Simulation summary

r2SCAN run on Ta4NbMn5 in P4/mmm finished: Ta 5d orbital occupancy per atom = 4.0, occupied Ta 5d band center relative to the Fermi level = -2.83 eV, Nb 4d orbital occupancy per atom = 4.3, occupied Nb 4d band center relative to the Fermi level = -2.77 eV, Mn 3d orbital occupancy per atom = 6.0, occupied Mn 3d band center relative to the Fermi level = -1.91 eV
r²SCAN+U run on Cs2CeGe2O6 in R-3m finished: Cs 5p orbital occupancy per atom = 5.9, cesium 5p band centre (filled states only, valence band top at zero) = -7.13 eV, Ce 5d orbital occupancy per atom = 1.5, cerium 5d band centre (filled states only, valence band top at zero) = -3.30 eV, Ce 4f orbital occupancy per atom = 0.8, cerium 4f band centre (filled states only, valence band top at zero) = -1.84 eV
r2SCAN run on MgPdCm2O6 in P21/c finished: O 2p orbital occupancy per atom = 4.9, oxygen 2p band centre (filled states only, valence band top at zero) = -2.75 eV
r2SCAN run on YAlB4 in Cmmm finished: Y 4d orbital occupancy per atom = 2.1, occupied Y 4d band center relative to the Fermi level = -4.28 eV, Al 3p orbital occupancy per atom = 1.5, occupied Al 3p band center relative to the Fermi level = -6.74 eV, B 2p orbital occupancy per atom = 2.6, occupied B 2p band center relative to the Fermi level = -4.81 eV
r2SCAN run on Y2ScAg2 in P4/mbm finished: Y 4d orbital occupancy per atom = 2.2, occupied Y 4d band center relative to the Fermi level = -1.63 eV, Sc 3d orbital occupancy per atom = 1.6, occupied Sc 3d band center relative to the Fermi level = -0.86 eV, Ag 4d orbital occupancy per atom = 9.7, occupied Ag 4d band center relative to the Fermi level = -5.39 eV
r²SCAN+rVV10 run on Fr2PaI6 in Fm-3m finished: Pa 6d orbital occupancy per atom = 2.5, Pa 5f orbital occupancy per atom = 1.9, protactinium 5f band centre (filled states only, valence band top at zero) = -0.96 eV, I 5p orbital occupancy per atom = 5.3, iodine 5p band centre (filled states only, valence band top at zero) = -2.68 eV
r2SCAN run on ScGa7 in Fm-3m finished: Sc 3d orbital occupancy per atom = 2.0, occupied Sc 3d band center relative to the Fermi level = -2.20 eV, Ga 4s orbital occupancy per atom = 1.2, occupied Ga 4s band center relative to the Fermi level = -5.59 eV, Ga 4p orbital occupancy per atom = 1.9, occupied Ga 4p band center relative to the Fermi level = -4.23 eV
r²SCAN+rVV10 run on C8H5CuN2O2 in P21/c finished: Cu 3d orbital occupancy per atom = 9.7, copper 3d band centre (filled states only, valence band top at zero) = -1.71 eV, C 2p orbital occupancy per atom = 2.4, carbon 2p band centre (filled states only, valence band top at zero) = -6.65 eV, O 2p orbital occupancy per atom = 4.7, oxygen 2p band centre (filled states only, valence band top at zero) = -5.52 eV
r2SCAN run on Pd4PtAu5 in P-1 finished: Pd 4d orbital occupancy per atom = 9.4, occupied Pd 4d band center relative to the Fermi level = -2.09 eV, Pt 5d orbital occupancy per atom = 9.1, occupied Pt 5d band center relative to the Fermi level = -2.48 eV, Au 5d orbital occupancy per atom = 9.7, occupied Au 5d band center relative to the Fermi level = -4.02 eV
r2SCAN run on davemaoite (CaSiO3) in Pm-3m finished: Si 3p orbital occupancy per atom = 0.9, silicon 3p band centre (filled states only, valence band top at zero) = -6.55 eV, O 2p orbital occupancy per atom = 5.2, oxygen 2p band centre (filled states only, valence band top at zero) = -3.33 eV
r²SCAN+rVV10 run on La6Sb5Se in C2/m finished: La 5d orbital occupancy per atom = 2.0, La 4f orbital occupancy per atom = 0.2, occupied La 4f band center relative to the Fermi level = -1.79 eV, Sb 5s orbital occupancy per atom = 1.5, occupied Sb 5s band center relative to the Fermi level = -8.99 eV, Sb 5p orbital occupancy per atom = 3.7
r2SCAN run on BaAuIn in P-62m finished: Ba 5p orbital occupancy per atom = 6.0, occupied Ba 5p band center relative to the Fermi level = -13.86 eV, Au 5d orbital occupancy per atom = 9.7, occupied Au 5d band center relative to the Fermi level = -4.57 eV, In 5s orbital occupancy per atom = 1.5, occupied In 5s band center relative to the Fermi level = -5.03 eV
r2SCAN run on Rb3Al2(PO4)3 in Cmc21 finished: O 2p orbital occupancy per atom = 5.1, oxygen 2p band centre (filled states only, valence band top at zero) = -2.97 eV
r2SCAN run on Mg2PdAl3 in R-3m finished: Pd 4d orbital occupancy per atom = 9.4, occupied Pd 4d band center relative to the Fermi level = -4.28 eV, Al 3p orbital occupancy per atom = 2.7, occupied Al 3p band center relative to the Fermi level = -3.78 eV
r²SCAN+rVV10 run on C4H4Al2Br6N2 in P21/c finished: H 1s orbital occupancy per atom = 0.6, hydrogen 1s band centre (filled states only, valence band top at zero) = -6.10 eV, Br 4p orbital occupancy per atom = 5.4, bromine 4p band centre (filled states only, valence band top at zero) = -1.17 eV
r²SCAN+rVV10 run on PdAs2F8 in C2/m finished: F 2p orbital occupancy per atom = 5.5, fluorine 2p band centre (filled states only, valence band top at zero) = -4.84 eV
r2SCAN run on Ba4SrInGa5 in P-6m2 finished: Ga 4s orbital occupancy per atom = 1.2, occupied Ga 4s band center relative to the Fermi level = -6.11 eV, Ga 4p orbital occupancy per atom = 2.5, occupied Ga 4p band center relative to the Fermi level = -2.60 eV
r²SCAN+rVV10 run on C15H11IO2S in P-1 finished: C 2p orbital occupancy per atom = 2.8, carbon 2p band centre (filled states only, valence band top at zero) = -4.98 eV, H 1s orbital occupancy per atom = 0.7, hydrogen 1s band centre (filled states only, valence band top at zero) = -5.97 eV, O 2p orbital occupancy per atom = 4.5, oxygen 2p band centre (filled states only, valence band top at zero) = -4.23 eV
r2SCAN run on Sr2AgAu3Sn4 in P-4m2 finished: Sn 5p orbital occupancy per atom = 3.2, occupied Sn 5p band center relative to the Fermi level = -2.86 eV
r2SCAN run on Th2Rh5Ge2 in P4/mmm finished: Ge 4s orbital occupancy per atom = 1.3, occupied Ge 4s band center relative to the Fermi level = -9.70 eV, Ge 4p orbital occupancy per atom = 2.7, occupied Ge 4p band center relative to the Fermi level = -3.90 eV
r²SCAN+rVV10 run on K2Pd2UTe4 in C2/m finished: K 3p orbital occupancy per atom = 6.0, occupied K 3p band center relative to the Fermi level = -14.50 eV, Pd 4d orbital occupancy per atom = 9.4, occupied Pd 4d band center relative to the Fermi level = -2.57 eV, U 6d orbital occupancy per atom = 2.7, U 5f orbital occupancy per atom = 3.0
r2SCAN run on Ti4Ni2As3 in Amm2 finished: Ti 3d orbital occupancy per atom = 3.1, occupied Ti 3d band center relative to the Fermi level = -2.00 eV, Ni 3d orbital occupancy per atom = 8.9, occupied Ni 3d band center relative to the Fermi level = -2.31 eV, As 4s orbital occupancy per atom = 1.5, occupied As 4s band center relative to the Fermi level = -12.51 eV
r2SCAN run on Ba5InAl5 in P-6m2 finished: Ba 5p orbital occupancy per atom = 6.0, occupied Ba 5p band center relative to the Fermi level = -14.12 eV, In 5s orbital occupancy per atom = 1.7, occupied In 5s band center relative to the Fermi level = -4.74 eV, In 5p orbital occupancy per atom = 3.3, occupied In 5p band center relative to the Fermi level = -0.62 eV
r2SCAN run on CoIrSb2 in P-3m1 finished: Co 3d orbital occupancy per atom = 8.0, occupied Co 3d band center relative to the Fermi level = -1.69 eV, Ir 5d orbital occupancy per atom = 8.2, occupied Ir 5d band center relative to the Fermi level = -3.15 eV, Sb 5s orbital occupancy per atom = 1.6, occupied Sb 5s band center relative to the Fermi level = -10.22 eV
r²SCAN+rVV10 run on C6H12N2O5 in C2/c finished: N 2p orbital occupancy per atom = 4.2, nitrogen 2p band centre (filled states only, valence band top at zero) = -4.76 eV
r2SCAN run on RbTl(H2PO4)2 in P21 finished: Rb 4p orbital occupancy per atom = 6.0, rubidium 4p band centre (filled states only, valence band top at zero) = -8.21 eV, Tl 6s orbital occupancy per atom = 1.9, thallium 6s band centre (filled states only, valence band top at zero) = -2.05 eV, Tl 6p orbital occupancy per atom = 0.4, thallium 6p band centre (filled states only, valence band top at zero) = -2.74 eV
r2SCAN run on Li4RhIrGa2 in P-4m2 finished: Rh 4d orbital occupancy per atom = 8.7, occupied Rh 4d band center relative to the Fermi level = -2.13 eV, Ir 5d orbital occupancy per atom = 8.3, occupied Ir 5d band center relative to the Fermi level = -2.36 eV, Ga 4s orbital occupancy per atom = 1.3, occupied Ga 4s band center relative to the Fermi level = -6.86 eV
r²SCAN+rVV10 run on ZrTe3 in Cmcm finished: Zr 4d orbital occupancy per atom = 3.0, occupied Zr 4d band center relative to the Fermi level = -2.38 eV, Te 5s orbital occupancy per atom = 1.8, occupied Te 5s band center relative to the Fermi level = -11.10 eV, Te 5p orbital occupancy per atom = 4.2, occupied Te 5p band center relative to the Fermi level = -2.72 eV
r2SCAN run on YbAg2Si2 in I4/mmm finished: Si 3p orbital occupancy per atom = 3.2, occupied Si 3p band center relative to the Fermi level = -3.35 eV
r²SCAN+U run on AgCuPuO5 in C2/c finished: Pu 5f orbital occupancy per atom = 4.8, plutonium 5f band centre (filled states only, valence band top at zero) = -2.49 eV, O 2p orbital occupancy per atom = 4.6, oxygen 2p band centre (filled states only, valence band top at zero) = -3.35 eV
r2SCAN run on ZrFe4Zn in F-43m finished: Zr 4d orbital occupancy per atom = 3.4, occupied Zr 4d band center relative to the Fermi level = -2.34 eV, Fe 3d orbital occupancy per atom = 6.8, occupied Fe 3d band center relative to the Fermi level = -2.40 eV, Zn 3d orbital occupancy per atom = 9.9, occupied Zn 3d band center relative to the Fermi level = -7.23 eV
r²SCAN+rVV10 run on SrSnOSe in Pnma finished: Se 4p orbital occupancy per atom = 4.8, selenium 4p band centre (filled states only, valence band top at zero) = -2.40 eV